According to HSE06-D3(BJ)//r²SCAN+rVV10, the etch step (*Si)3Si(CH3) + HF(g) + H2O(g) → (*Si)2SiF(CH3) + *SiH + H2O(g) (HF breaking the Si-Si back bond, with H2O as the proton's relay) on Si(111), with one CH3 on each top Si atom (1.15 nm² cell) (remark: its k-points omit Γ, so the gap may be too wide) has a calculated gap of the thin slab with its surface states (before the step) of 1.81 eV, a highest occupied level of the slab (before the step, relative to vacuum) of -4.38 eV, a lowest unoccupied level of the slab (before the step, relative to vacuum) of -2.57 eV, a calculated gap of the thin slab with its surface states (at the transition state) of 1.80 eV, a calculated gap of the thin slab with its surface states (after the step, with any gaseous product gone) of 1.88 eV and a highest occupied level of the slab (after the step, with any gaseous product gone, relative to vacuum) of -4.51 eV.
According to HSE06-D3(BJ)//r²SCAN+rVV10, the etch step HCl(g) → Cl (on 1 Si) + H (on 1 N) (HCl splitting its H-Cl bond, starting over Si and N) on pristine β-Si3N4(10-10) (1.32 nm² cell) has a calculated gap of the thin slab with its surface states (before the step) of 2.73 eV, a highest occupied level of the slab (before the step, relative to vacuum) of -5.69 eV, a lowest unoccupied level of the slab (before the step, relative to vacuum) of -2.96 eV, a calculated gap of the thin slab with its surface states (at the transition state) of 2.77 eV and a calculated gap of the thin slab with its surface states (with the products adsorbed) of 2.80 eV.
According to HSE06-D3(BJ)//r²SCAN+rVV10, the reaction O-Si(OEt)3* + H → O-Si(OEt)2(OCHMe)* + H2 (hydrogen abstraction by a radical; following O-H* + Si(OEt)4 → O-Si(OEt)3* + EtOH; the grafted Si is bonded to one O of the surface) on α-cristobalite SiO2(101) with 4.9 single silanols per nm² (1.63 nm² cell) has a calculated gap of the thin slab with its surface states (before the step) of 7.08 eV, a highest occupied level of the slab (before the step, relative to vacuum) of -7.99 eV, a lowest unoccupied level of the slab (before the step, relative to vacuum) of -0.90 eV, a calculated gap of the thin slab with its surface states (at the transition state) of 3.24 eV, a calculated gap of the thin slab with its surface states (after the step, with any gaseous product gone) of 3.83 eV and a highest occupied level of the slab (after the step, with any gaseous product gone, relative to vacuum) of -5.09 eV.